DFT results

optB88-vdW//rev-vdW-DF2 run on F-transfer step from adsorbed POF3 to the Ir(111) surface, POF3* → PF2O* + F* (remark: the same calculation in rev-vdW-DF2 missed its lab check) finished: activation barrier from the adsorbed reactant = 0.36 eV, energy of the transition state relative to the gas-phase reactant = -0.06 eV